DFT results

According to PBEsol, Ti$_5$Al$_2$C$_3$ MAX phase (+2% biaxial strain parallel to (11$\bar{2}$0)) has a density of states within about 0.2 eV of the Fermi level of 0.343 states/eV per atom, an energy relative to the unstrained cell of 11.08 meV/atom and a mean in-plane stress, positive in tension of 6.689 GPa. According to PBEsol, Co$_2$S$_3$ in R$\bar{3}$c, #167 (in the unit cell of Mn$_2$S$_3$) has a density of states within about 0.2 eV of the Fermi level of 0.251 states/eV per atom. At the r²SCAN level, VPd$_4$Si$_5$ in P3m1, #156 shows a density of states within about 0.2 eV of the Fermi level of 0.453 states/eV per atom. At the vdW-DF2 level, BaMn$_2$Sn$_2$ in I4/mmm, #139 shows a density of states within about 0.2 eV of the Fermi level of 0.368 states/eV per atom and a largest spin moment on one atom of 3.791 μB. At the PBEsol level, Mg$_3$VIr$_4$ in R$\bar{3}$m, #166 shows a density of states within about 0.2 eV of the Fermi level of 0.400 states/eV per atom. According to HSEsol+SOC, Ca$_2$PdAu$_3$Al$_2$ in P3m1, #156 has a density of states within about 0.2 eV of the Fermi level of 0.425 states/eV per atom. According to AM05, Ti$_3$MoC$_4$ in I4/mmm, #139 has a density of states within about 0.2 eV of the Fermi level of 0.300 states/eV per atom. At the PBEsol level, HfTa$_2$AlC$_3$ in R3m, #160 shows a density of states within about 0.2 eV of the Fermi level of 0.523 states/eV per atom.